Zn3In2S6 (space group P3m1), Al_Zn (site 3 of 3), 1 in 9 / r2SCAN+D3(BJ) (remark: doubtful: the moment doesn't fit the electron count, so bands are partly filled on this k-mesh) / net spin magnetisation per cell: 0.501 Bohr magnetons / largest local spin magnetic moment μ_spin: 0.040 Bohr magnetons
Cd5HgSe2Te4 (space group P3m1), Bi_Se (site 2 of 2), 1 in 6 / r2SCAN meta-GGA (remark: doubtful) / net spin magnetisation per cell: 1 Bohr magnetons
BaSr3F8 (space group Pm-3m), Cs_Sr, 1 in 6 / DFT (PBEsol) / net spin magnetisation per cell: 1 Bohr magnetons / largest local spin magnetic moment μ_spin: 0.078 Bohr magnetons
SrTiO3 (space group P4mm), V_Sr^×, 40-atom cell / DFT (PBE) (remark: doubtful: the moment doesn't fit the electron count, so bands are partly filled on this k-mesh) / net spin magnetisation per cell: 1.478 Bohr magnetons / largest local spin magnetic moment μ_spin: 0.070 Bohr magnetons
Ba4Ti2PtO10 (space group Cmce), Nb_Ti, 1 in 4 / r2SCAN meta-GGA / net spin magnetisation per cell: 1 Bohr magnetons / largest local spin magnetic moment μ_spin: 0.420 Bohr magnetons
H2ZnSiO4 (space group Pm), Sb_Si, 1 in 4 / DFT (PBE) (remark: doubtful) / net spin magnetisation per cell: 0.295 Bohr magnetons / largest local spin magnetic moment μ_spin: 0.078 Bohr magnetons
Pb2HfTiO6 (space group Pmm2), F_O (site 5 of 5), 8.33% F / SCAN (remark: doubtful) / net spin magnetisation per cell: 0.001 Bohr magnetons / largest local spin magnetic moment μ_spin: 0.004 Bohr magnetons
low cristobalite (SiO2), B_Si, 25% B / DFT (PBEsol) / net spin magnetisation per cell: 1 Bohr magnetons / largest local spin magnetic moment μ_spin: 0.159 Bohr magnetons
Te2GeO6 (space group P2_1/c), F_O (site 1 of 3), 8.33% F / DFT (PBE) / net spin magnetisation per cell: 1 Bohr magnetons / largest local spin magnetic moment μ_spin: 0.114 Bohr magnetons
ZnO, V_Zn^×, 36-atom cell / DFT (PBE) (remark: doubtful: the moment doesn't fit the electron count, so bands are partly filled on this k-mesh) / net spin magnetisation per cell: 1.827 Bohr magnetons / largest local spin magnetic moment μ_spin: 0.212 Bohr magnetons
CdO (space group P4_2/mnm), N_O, 1 in 16 / DFT (PBE) / net spin magnetisation per cell: 1.036 Bohr magnetons / largest local spin magnetic moment μ_spin: 0.490 Bohr magnetons
SnSiO4 (space group Cmmm), Bi_Sn, 1 in 4 / PBE+D3 (remark: doubtful) / net spin magnetisation per cell: 0.252 Bohr magnetons / largest local spin magnetic moment μ_spin: 0.047 Bohr magnetons